First-principles data

| formula | symmetry | case | functional | remark | result |
|---|---|---|---|---|---|
| reaction [Ru(H2O)6]³⁺ + CO3²⁻ ⇌ [Ru(HCO3)(OH)(H2O)4]⁺ + H2O in aqueous solution | - | ligand, in any protonation state: carbonate | ωB97M-V/SMD//B3LYP-D4 with 12 explicit outer waters | this method missed its lab check; the method's mean absolute error on like measurements is 1.8 log units | log10 of the complex formation constant at 25 °C 14.1; standard Gibbs free energy of reaction at 25 °C -80.5 kJ mol⁻¹ |
| Al3V | I4/mmm | interstitial O, D022 structure | LAK + defect scattering theory | not checked against measurements; only the initial slope, as a whole at.% may add far less | orientationally averaged specific residual resistivity (dilute limit) 39.8 μΩ cm per at.% |
| N on O's site in amorphous Ga-Zn oxide (Ga:Zn = 1:5) | - | at an O site originally bonded to Zn at 1.89 Å, Zn at 1.94 Å, Zn at 1.96 Å, Zn at 2.19 Å | DD-PBE0 | a learned potential made the glass; not checked against measurements, and a related check on crystals missed; a single hole may be bound too weakly; one site in one model | correlation energy U including structural relaxation -0.03 eV |
| Ru4Al13 | #12 | - | rev-vdW-DF2 | - | harmonic formation enthalpy at 298 K -0.503 eV per atom |
| gas-phase reaction HF + cyclo[OSiH2OSiH2OSiH2] → HOSiH2OSiH2OSiH2F | - | second reactant: a molecular model of a siloxane ring of three Si; surface modeled: silica | PW6B95-D3(BJ)//ωB97X-D3(BJ) | not checked against measurements | ΔH_r(T = 298 K) -54.3 kJ mol⁻¹ |
| V_O with added H near the a-Al2O3/a-InGa3Zn2O8 interface | - | 0.3 Å into the amorphous InGa3Zn2O8 from interface 1 | DFT (r2SCAN) | one site in one model; one charge is only metastable; the passivant doesn't stay bonded at the defect; includes a wider rearrangement of the stack; its depth differs with its charge; the same calculation in HSE06 missed its lab check | trap energy E_T − E_V for the +3/+2 transition, with respect to the a-InGa3Zn2O8 valence band 3.96 eV |
| hydrogenated amorphous silicon carbide (SiC:H) with 42% H (modelled as Si40C44H60) | - | reaction Si-CH3 + HF → Si-F + CH4 of one molecule with one Si-CH3 bond, at one 1.89 Å bond picked for a low product, with the attacked Si bonded to 4 C, and the leaving C to 3 H and 1 Si at angles of 104°, 109° and 122° to the bond | PBE0-D3(BJ) on r2SCAN+rVV10 geometries | the glass is a bond-switching model | computed band gap E_g at Γ of the pristine host (no molecule present) 4.32 eV; computed E_g (supercell, Γ, pre-reaction complex) 4.32 eV; computed Γ-point band gap of the cell at the transition state 4.27 eV; computed Γ-point band gap of the product supercell 4.32 eV |
| Ti at the (10-12)[1-210] symmetric tilt grain boundary in hcp Ru | - | most stable site, one solute atom per 0.69 nm² | DFT (r2SCAN) | - | minimum Ti-Ru distance from the solute 2.57 Å; net Bader charge of the Ti solute 1.47 e; volume of the Voronoi polyhedron around the Ti solute 15.1 Å3 |
| MoOCl3 + Si2H6 → MoH(O)Cl2 + SiH3SiH2Cl (gas-phase ligand exchange) | - | - | CCSD(T)//ωB97X-D3(BJ) | not checked against measurements; its basis overbinds saddles with such heavy atoms, so the barrier is probably too low | 298 K activation enthalpy for the doublet channel measured from the separated-reactant asymptote 52.8 kJ mol⁻¹ |
| gas-phase reaction MoO2Cl2(NMe3) → MoO2Cl2 + NMe3 | - | - | a collision-limit estimate on PBE0-D3(BJ) | not checked against measurements | maximum possible log10 k∞ at 200 °C, k∞ in s⁻¹ 10.1; maximum possible log10 k∞ at 300 °C, k∞ in s⁻¹ 11.6; maximum possible log10 k∞ at 400 °C, k∞ in s⁻¹ 12.7 |
| wurtzite Al0.75Sc0.25N with 50% Ga on the cation sublattice | - | stress-free, one quasi-random Ga24Sc12Al12N48 cell | r2SCAN+rVV10 | this method missed its lab check | optical dielectric constant normal to the c-axis 5.36; ε_∞,∥ 5.54 |
| InGaZnO4 in the amorphous state | - | Ga atom (bonded to 4 O at 1.78 to 1.90 Å), defect-free, quenched sample 3 | LAK on r2SCAN geometries | such values missed their lab check; a learned potential made the glass | ⁷¹Ga QCC (C_Q) 16.8 MHz |
| monoclinic (P21/c) HfO2 with La on 6.25% of the cation sites and Nb on 6.25% of the cation sites | - | stress-free, one quasi-random Hf28La2Nb2O64 cell | hybrid DFT (HSE06) | not checked against measurements | average high-frequency dielectric constant ε_∞ 4.35 |
| hydroxylated α-Al2O3(0001) with 15.3 bridging OH/nm² | - | reaction O-H* + BCl3 → O-BCl2* + HCl (first ligand exchange), 1.37 nm² cell | HSE06-D3(BJ)//r2SCAN+rVV10 | not checked against measurements | adsorption energy of the reactant before it reacts (negative values mean binding) -1.65 eV |
| reaction Si(SiH3)3(g) + e⁻ → Si(SiH3)2(g) + SiH3⁻(g) | - | - | CCSD(T)//ωB97X-D3(BJ) | not checked against measurements | thermochemical onset at 0 K 1.26 eV |
| splitting of a free SnH2F molecule into neutral SnHF and H fragments | - | - | CCSD(T)//ωB97X-D3(BJ) | not checked against measurements | bond dissociation energy at 0 K 1.50 eV |
| 2H-AlN | - | H-N pair (H_i–N_i), charge +1, spin 1/2, about C1 symmetry, nucleus: H with 1 N at 1.03 Å, part of the defect, 1.92 Å from the atom with the most spin | r2SCAN on HSE06 geometries | - | isotropic component of the ¹H hyperfine tensor -16.4 MHz; ¹H anisotropic hyperfine constant b (A∥ = a + 2b) 8.92 MHz; spin density integrated over the atom's Voronoi cell 0.011 electrons |
| reaction of OH⁻ with Si(OSiH3)(GeH3)2-GeH3 in water, breaking the Si–Ge bond (cluster model of native-oxide-covered SiGe) | - | 3 further explicit waters, etchant at 1 mol/L, associative path | LC-ωPBE-D3(BJ)/SMD//B3LYP-D4 | this method missed its lab check; in ωB97M-V/SMD it lies below a neighboring minimum, so is no barrier from that side | activation free energy ΔG‡ from the isolated reactants to TS1 at 25 °C (H transfer with formation of the Si-O bond) 38.4 kJ mol⁻¹ |
| clean Rh(111) | - | surface Rh atom (bonded to 9 Rh, and to N of the adsorbate; 0.1 Å above the adsorbate-free surface's top heavy atom; one of 3 alike) beside intact adsorbed benzotriazole, coverage 1.01 per nm² | r2SCAN ΔSCF on r2SCAN+rVV10 geometries | its lab check passed, but had no case like this | Rh 3d5/2 core-electron binding energy (CEBE) from E_F on a scale anchored to one measured line 306.96 eV; Rh 3d5/2 binding energy shift relative to the substrate peak -0.26 eV; initial-state component of the Rh 3d5/2 binding energy shift with respect to the substrate line -0.38 eV; Rh 3d5/2 XPS shift due to final-state effects, measured from the substrate's own peak 0.12 eV |
| cubic GaAs | - | Si-H pair (Si_Ga–H_i), charge 0, C3v symmetry, local vibrational mode: the highest of 3, mainly a stretch of Si-H | HSE06 at r2SCAN's lattice | - | harmonic vibrational frequency (64-site supercell, single k-point) 1900 cm⁻¹ |
| gaseous W(CO)4(NH3) | - | name: amminetetracarbonyltungsten | PBE0-D3(BJ)//ωB97X-D3(BJ) | not checked against measurements | vertical ionization energy 7.55 eV; ionization energy (adiabatic) 7.41 eV; vertical electron affinity 1.05 eV; adiabatic electron affinity EA_ad 1.32 eV; negative-ion vertical detachment energy 1.62 eV |
| MoCl4_ads → MoCl3_ads + Cl_ads on silicon-terminated tetragonal MoSi2(112) | - | - | harmonic transition-state theory on rev-vdW-DF2 | this method missed its lab check on barriers; the barrier may be too low, as DFT didn't follow the whole path; it probably has a faster way to split | decadic logarithm of the forward rate coefficient in s⁻¹ at 200 °C 12.2; decadic logarithm of the forward rate coefficient in s⁻¹ at 300 °C 12.3; decadic logarithm of the forward rate coefficient in s⁻¹ at 400 °C 12.4; log10 of the reverse reaction rate per site in s⁻¹ at unit coverages and 300 °C -6.1; log10 of the reaction probability per incident gas molecule at 300 °C 0.0 |
| AuAl | #11 | 0.2 at.% excess Al, cell with β = 92° | RPBE + transition-state theory with r2SCAN vibrations | the same calculation in r2SCAN missed its lab check on diffusion in compounds; a lower path may exist | Arrhenius activation energy at 300 °C of the net-transport (not tracer) diffusivity of Au (across (001)) 1.37 eV; log10 of the net-transport (not tracer) diffusivity of Au in cm²/s at 100 °C (across (001)) -20.9; log10 of the net-transport (not tracer) diffusivity of Au in cm²/s at 300 °C (across (001)) -14.5; log10 of the net-transport (not tracer) diffusivity of Au in cm²/s at 400 °C (across (001)) -12.7 |
| tungsten substituting for gallium together with added hydrogen near the amorphous Al2O3/amorphous InGaZnO4 interface | - | 0.5 Å into the amorphous InGaZnO4 from interface 1 | HISS | one site in one model; includes a wider rearrangement of the stack; not checked against measurements | dissociation energy for release of a free H atom, defect charge q = +2 in both initial and final states 2.13 eV |